## AcInO3 (P63cm), neutral O vacancy, O-rich
r²SCAN results
E_f: 3.93 eV

## Sn3InPt4Hf4 (P-43m, #215), neutral Hf vacancy, in the hafnium-rich limit
r²SCAN results
E_f: 3.70 eV